Computed values

r2SCAN+rVV10 gives AgMnSnTe3 [P21/m] a n(Sn 5p) per atom summed over filled states of 1.9, a n(Te 5s) per atom summed over filled states of 1.8, a barycentre of the filled part of the Te 5s band referenced to the Fermi energy of -11.30 eV, a n(Te 5p) per atom summed over filled states of 4.5 and a barycentre of the filled part of the Te 5p band referenced to the Fermi energy of -2.74 eV.